Computed values

PBEsol+DMFT predicts that NiCo$_2$Pd (#156) has a calculated band-gap energy of 0.0 eV. r2SCAN meta-GGA predicts that Ba$_{\mathrm{Sr}}$ (15-fold site) in Sr$_3$Ir$_2$Ga$_4$ (#12) (1 of 12 replaced) has an electronic density of states near the Fermi level (within about 0.4 eV) of 0.550 states/eV per atom. r2SCAN meta-GGA gives Ni$_5$ZnAl$_2$ (#65) an electronic density of states near the Fermi level (within about 0.4 eV) of 0.428 states/eV per atom. r²SCAN+SOC predicts that Ta$_{\mathrm{Hf}}$ in HfTiNi$_2$Ge$_4$ (#99) (1 of 4 replaced) has an electronic density of states near the Fermi level (within about 0.4 eV) of 0.642 states/eV per atom.